Simulation summary

Calculations on dissolved Ru in MoC in P-6m2 (rich limits set by the pure elements or spontaneous vacancies, ignoring other compounds) with RPBE on r2SCAN geometries (remark: the same calculation in r2SCAN missed its lab check) yield a Mo-rich equilibrium activation enthalpy of diffusion via V_Mo, with its most stable site as the zero of energy of 8.54 eV and an equilibrium activation energy for diffusion by the Mo vacancy mechanism, relative to its most stable site (C-rich limit) of 8.17 eV. Calculations on dissolved Mn in Mo2N in I41/amd (rich limits set by the pure elements or spontaneous vacancies, ignoring other compounds) with optB86b-vdW on r2SCAN geometries (remark: the same calculation in r2SCAN missed its lab check; the host's order may not be its lowest; the perfect host can distort, which makes this less sure; may not be converged with the cell's size; this route is in doubt) yield a Mo-rich equilibrium activation enthalpy of diffusion via V_Mo, with its most stable site as the zero of energy of 2.93 eV and an equilibrium activation energy for diffusion by the Mo vacancy mechanism, relative to its most stable site (N-rich limit) of 2.67 eV. With RPBE on r2SCAN geometries, we obtain for Cu in solid solution in Mo1 P1 in P-6m2 (chemical-potential range limited by precipitation of the pure elements or by vacancies forming spontaneously, without other compounds as competing phases) (remark: the same calculation in r2SCAN missed its lab check; this route is in doubt) a Mo-rich equilibrium activation enthalpy of diffusion via V_Mo, with its most stable site as the zero of energy of 6.74 eV and an equilibrium activation energy for diffusion by the Mo vacancy mechanism, relative to its most stable site (P-rich limit) of 4.38 eV. Calculations on Ti in solid solution in Mo1 N1 in Pnma (chemical-potential range limited by precipitation of the pure elements or by vacancies forming spontaneously, without other compounds as competing phases) with RPBE on r2SCAN geometries (remark: the same calculation in r2SCAN missed its lab check; the perfect host can distort, which makes this less sure; this route is in doubt) yield a Mo-rich equilibrium activation enthalpy of diffusion via V_Mo, with its most stable site as the zero of energy of 3.13 eV and an equilibrium activation energy for diffusion by the Mo vacancy mechanism, relative to its most stable site (N-rich limit) of 2.69 eV.